Calculated properties

unsupported (100)-oriented slab of 6 cation layers from the P42/mnm body-centred tetragonal polymorph of ZnO, indexed on a 5.5 × 5.5 × 3.3 Å cell, 2×1 cell, with 2 HF taken up on each face per 36 Å² cell by r2SCAN+rVV10 (remark: not checked against measurements; sensitive to the arrangement of H; the k-mesh can miss a band edge) → electron affinity (from the bulk band edge, mean of both faces) 5.94 eV
freestanding Hf0.5Zr0.5O2 membrane with (100) faces and 6 cation layers, derived from the polar oIII polymorph (Pca2_1), polar axis c, Hf and Zr in alternate planes, with 2 NH3 taken up on each face per 26 Å² cell by one-shot HSE06 on r2SCAN+rVV10 orbitals and geometries (remark: not checked against measurements; the lowest empty level may be a vacuum state; sensitive to the arrangement of H; the k-mesh can miss a band edge) → electron affinity (polarization's negative face) 0.90 eV, calculated band gap (counting any surface states) 4.3 eV
free-standing SnO2(110) thin film (rutile, P42/mnm, 4 cation layers), 2×1 cell, with 4 HF taken up on each face per 43 Å² cell by r2SCAN+rVV10 (remark: not checked against measurements; some molecules are loosely bound and turn easily; sensitive to the arrangement of H; the k-mesh can miss a band edge) → electron affinity (from the bulk band edge, mean of both faces) 7.11 eV